formula & case & method & remark & result \\
\hline
amorphous In-Ga-Zn oxide (In:Ga:Zn = 2:1:1) & O atom (neighbours Zn at 1.90 Å (which has 4 O), Zn at 1.96 Å (4 O), In at 2.15 Å (5 O), In at 2.51 Å (6 O); 2.7 Å from the defect) at an O vacancy holding one H (charge +1; as H on metal; the missing O was bonded to 3 In and 1 Zn; nearest metals In at 1.9 Å, In at 2.5 Å, Zn at 2.6 Å, In at 2.7 Å and In at 3.3 Å) & HSE06 ΔSCF on r2SCAN geometries & not checked against measurements; a learned potential made the glass; includes a lasting rearrangement of the glass; without the cell's charged background, about 0.2 eV higher per unit of positive charge & E$_B$(O 1s) − ⟨E$_B$(O 1s, defect-free film)⟩ 0.08 eV \\
monoclinic HfO$_2$ & H-C pair ($\mathrm{H_{i}}$–$\mathrm{C_{O}}$), charge +1, on the O site with 3 Hf at 2.04 to 2.14 Å, atom: O with 1 C at 1.53 Å and 3 Hf at 2.15 to 2.21 Å, 1.5 Å from the defect & HSE06 ΔSCF on r2SCAN geometries & such values missed their lab check & O 1s core-level shift relative to the same site in the perfect crystal 1.87 eV; O 1s core-level binding energy shift relative to the average over O sites in the perfect crystal 1.61 eV \\